formula & space group & functional & remark & energy of mixing from Ti6BSb2 and Zr6BSb2 in the P-62m structure [meV/atom] \\
\hline
Zr$_4$Ti$_2$BSb$_2$ & No. 38 & TM & doubtful: it includes the strain energy of another functional's geometry & -20.34 \\
Zr$_5$TiBSb$_2$ & No. 38 & vdW-DF-C09 & doubtful: it includes the strain energy of another functional's geometry & -7.525 \\